Simulation summary

Mg$_{2}$Ni$_{2}$Zn (P4/mbm) | r2SCAN | mean atoms-in-molecules (AIM) basin volume for Mg: 6.1 Å^3 | mean atoms-in-molecules (AIM) basin volume for Ni: 21.5 Å^3 | mean atoms-in-molecules (AIM) basin volume for Zn: 18.6 Å^3